Computed values

[RPBE//r²SCAN+rVV10] clean anatase TiO2(101), reaction Ti* + 2 In(CH3)3(g) → [2 In in Ti's place, with 2 CH3 adsorbed]* + Ti(CH3)4(g) at a top Ti atom (originally bonded to 5 O), A = 1.55 nm² per surface cell (remark: not checked against measurements; a state may be metastable): conversion energy ΔE_conv = 3.49 eV
[r²SCAN+rVV10] unmodified α-Al2O3(0001) surface, reaction Al* + 2 Zn(CH3)2(g) → [2 Zn in Al's place, with 1 CH3 adsorbed]* + Al(CH3)3(g) at a top Al atom (originally bonded to 3 O), A = 1.37 nm² per surface cell (remark: not checked against measurements): conversion energy ΔE_conv = 1.07 eV
[rev-vdW-DF2//r²SCAN+rVV10] clean rutile SnO2(110) surface, reaction Sn* + 2 Zn(CH3)2(g) → [2 Zn in Sn's place]* + Sn(CH3)4(g) at a top Sn atom (originally bonded to 5 O), A = 1.29 nm² per surface cell (remark: not checked against measurements; sensitive to the slab's thickness): conversion energy ΔE_conv = -1.28 eV
[RPBE//r²SCAN+rVV10] unpassivated CaO(100) surface, reaction Ca* + Ga(CH3)3(g) → [1 Ga in Ca's place, with 1 CH3 adsorbed]* + Ca(CH3)2(g) at a top Ca atom (originally bonded to 5 O), A = 1.37 nm² per surface cell (remark: not checked against measurements): conversion energy ΔE_conv = 4.22 eV
[HSE06-D3(BJ)//r²SCAN+rVV10] a-SiO2, 1.4 free OH per square nanometre, reaction Si* + NbF5(g) → [1 Nb in Si's place, with 1 F adsorbed]* + SiF4(g) at a top Si atom (originally bonded to 4 O), A = 1.45 nm² per surface cell (remark: not checked against measurements; a state may be metastable; another Si also takes a fifth neighbour, which the equation doesn't show; one patch of a glass that a learned potential made; the site is in a strained three-membered ring; the surface is metastable, as it has a lower form): conversion energy ΔE_conv = -1.27 eV
[HSE06-D3(BJ)//r²SCAN+rVV10] Ga2O3(010) (β phase, bare surface), reaction Ga* + Al(C2H5)3(g) → [1 Al in Ga's place]* + Ga(C2H5)3(g) at a top Ga atom (originally bonded to 3 O), A = 1.37 nm² per surface cell (remark: not checked against measurements; the surface is metastable, as it has a lower form): conversion energy ΔE_conv = -2.50 eV
[r²SCAN+rVV10] clean bixbyite Y2O3(111), reaction Y* + B(CH3)3(g) → [1 B in Y's place]* + Y(CH3)3(g) at a top Y atom (originally bonded to 5 O), A = 1.94 nm² per surface cell (remark: not checked against measurements): conversion energy ΔE_conv = 6.21 eV
[r²SCAN+rVV10] bare CoO(100), reaction Co* + HfCl4(g) → [1 Hf in Co's place, with 2 Cl adsorbed]* + CoCl2(g) at a top Co atom (originally bonded to 5 O), 1.42 nm² cell (remark: not checked against measurements): conversion energy ΔE_conv = -1.76 eV